Computed values

Ag₃Pt₂La in #191, Sr_La, 1/6 substitution by SCAN+rVV10 => mean density of states in a window of roughly ±0.4 eV centred on EF 0.308 states/eV per atom
Pt₃Sc₂Ca (110) in #123, thickness t = 9.2 Å by MS-B86bl => electron work function 3.22 eV
AlGa₅P₆ in #25, Se_P (site 1 of 4), 1/12 substitution by PBEsol => substitutional energy 0.68 eV
silver aluminium telluride in #122, Sc_Ag, 1/10 substitution by r²SCAN+D3(BJ)-ATM (remark: doubtful: the moment doesn't fit the electron count, so bands are partly filled on this k-mesh) => net spin magnetization integrated over the cell 1.75 Bohr magnetons, largest atomic spin magnetic moment 0.865 Bohr magnetons
RuLi₂Br₆ in #148 by rev-vdW-DF2 => heat of formation -1.08 eV/atom
Ti5In2Bi in I4/mmm, (100) surface, 8.4 Å film by r²SCAN+rVV10 => electron work function 4.15 eV
Sn₄GaAu₅ in #1, neutral Sn_Au (site 5 of 5), periodic cell with 30 atoms by HSE06 => mean density of states in a window of roughly ±0.4 eV centred on EF 0.337 states/eV per atom
BeMg₃Te₄ in #215 by r²SCAN => electron effective mass m* 0.33 mₑ